Computed values

Within DFT-r2SCAN, In9MoNb2 [Fmmm] is found to have a mean interatomic distance between niobium and its 12 nearest neighbouring atoms of 3.086 angstrom.

NbV2Fe3Ir3Ni3 [P-1] was studied in DFT-r2SCAN (remark: doubtful), where its mean interatomic distance between niobium and its 12 nearest neighbouring atoms equals 2.645 angstrom.

TiNbAl2 [Pmn21] was studied in DFT-r2SCAN, where its mean interatomic distance between niobium and its 12 nearest neighbouring atoms equals 2.869 angstrom.